reconstructed C54 TiSi2(001) slab with 23.0 F per nm² adsorbed, 1.57 nm² cell
functional: r2SCAN+rVV10
remark: a rebuilt layer, which a real surface needn't reach; from a provisional projection; r2SCAN+rVV10's magnetism here may be an artefact
ICOHP(F-Si), mean for added F bonded to 1 Si: -9.05 eV
mean BO(F–Si) by ICOBI, added F bonded to 1 Si: 0.69